| formula | symmetry | case | theory | remark | surface energy [J/m²] |
|---|---|---|---|---|---|
| ordered W₀.₅Mo₀.₅(001) surface | Cmmm | - | r²SCAN | - | 3.3 |
| Ti₃GaH(111) surface | Pm3̄m | - | r²SCAN | - | 1.9 |
| Ta₂Cr₂C₃(201) surface | C2/m | - | r²SCAN | - | 2.0 |
| Ni₇GaSi₁₆(100) surface | Fm3̄m | treated as non-magnetic | r²SCAN | - | 1.1 |
| cubic perovskite BaMoO₃(221) surface | - | - | GGA-PBEsol | - | 1.6 |
| LaMgNi₂(103) surface | Pnma | treated as non-magnetic | r²SCAN | - | 1.1 |
| Ni₄ScSb₃O₁₂(001) surface | P1 | - | r²SCAN+U+rVV10 | may be polar | 1.3 |
| LaRhIn(101̄0) surface | P6̄2m | - | r²SCAN | - | 1.1 |
| Tb₁₀In₃Sb₃(101̄2) surface | P6̄2m | - | r²SCAN+rVV10 | - | 1.2 |
| BaGaSiH(101̄1) surface | P3m1 | - | r²SCAN | may be polar | 0.8 |
| InAl7N8 | Cm | (021) surface | r²SCAN+rVV10 | - | 2.4 |
| CaLaIn(101̄2) surface | P6₃/mmc | - | r²SCAN | - | 0.9 |
| Ba₄CaCu₂O₆(CO₃) | Amm2 | (010) facet | r²SCAN+U+rVV10 | - | 1.0 |
| Hg4SiSe6 | Cc | (001) surface | r²SCAN+rVV10 | - | 0.4 |
| Au₇Hg(111) surface | Fm3̄m | - | GGA-PBEsol | - | 0.9 |
| anti-CdI2-type dititanium oxide(0001) surface | - | - | GGA-PBEsol | - | 1.9 |